DFT results

HSEsol predicts that ZrTaSi$_{2}$Te$_{2}$ (Imma, orthorhombic) (remark: doubtful: it includes the strain energy of another functional's geometry) has an excess enthalpy over a mechanical mixture of P4/nmm TaSiTe and P4/nmm ZrSiTe of 8.463 meV per atom.